First-principles data

| Crystal | Case | Functional | Wiberg bond order (WBO) of the scandium–oxygen bond to the leaving group | q_IAO(central Sc) [e] | q_IAO(leaving O) [e] |
|---|---|---|---|---|---|
| third transition state in the aqueous cleavage of the Sc-O bond of Sc(OH)F(H2O)-OSc(OH)2(H2O) (a cluster model of Sc2O3) by H2O2, with the O-O bond of H2O2 kept intact | 3 further explicit waters, etchant at 1 mol/L, a path on which the metal first binds the new group; at this point: Sc-O breaks | ωB97M-V/SMD//B3LYP-D4 | 0.07 | 1.46 | -0.84 |